First-principles data

We ran PBEsol at r2SCAN's lattice on a Si vacancy next to a F interstitial defect (V_Si–F_i) in c-silicon (charge +1, Cs symmetry, local vibrational mode: the only one, mainly a stretch of Si-F) (remark: the structure may be metastable in r2SCAN) and found that its vibrational wavenumber in the harmonic approximation using a cell with 64 sites and a single k point is 652 cm⁻¹. We ran r2SCAN with a full core hole on an O atom (of a hydroxyl; neighbours Zn at 2.12 Å (which has 4 O), In at 2.22 Å (6 O), In at 2.23 Å (5 O); H at 0.975 Å; 0.97 Å from the defect) at interstitial H (charge +1; as a hydroxyl; nearest metals In at 2.5 Å, Zn at 2.6 Å, In at 2.8 Å, In at 2.8 Å and Zn at 2.8 Å) in amorphous phase of In-Ga-Zn-O with 3:1:1 cation stoichiometry (broadened by 1 eV, energy scale aligned to the experimental peak of ZnO) (remark: not checked against measurements; a learned potential made the glass; includes a lasting rearrangement of the glass) and found that its absolute height of the 1st of 3 peaks in the oxygen K-edge absorption spectrum is 1.26 Mb, its O K-edge XAS peak cross-section (peak 2 of 3) is 0.82 Mb and its absolute height of the 3rd of 3 oxygen K-edge absorption peaks is 0.91 Mb. When the wet chemical oxidation of the Si-Ge bond in SiGe (cluster model SiH2(GeH3)-GeH3) by aqueous H2SO5 (3 additional explicit water molecules, 1 M preassociated etchant, single-step oxidation) is calculated with ωB97M-V/C-PCM//B3LYP-D4 (remark: this method missed its lab check; ωB97M-V's barriers for Ge and SiGe are far above those from measured etch rates), the largest free energy barrier at 25 °C measured from the reactants or any preceding minimum is 149.3 kJ mol⁻¹ and the log10 of the reaction rate per bond in 1/s from the Eyring equation at 25 °C with the preassociated etchant complex at 1 M is -13.4. When a Mo atom (bonded to 5 Cl, and to 4 Co of the surface) of intact adsorbed MoCl5 on uncovered (0001) face of cobalt (1.19 nm⁻² coverage) is calculated with PBEsol ΔSCF on r2SCAN+rVV10 geometries (remark: its lab check passed, but had no case like this; its calibration, in a metal, may not carry over; at best metastable, as a reacted form is lower; about the mean of a spin-split line; may include a change of magnetic state; less sure for a transition metal in a compound), the Mo 3d5/2 XPS peak position on a Fermi-referenced binding-energy scale calibrated with one measured line is 228.37 eV.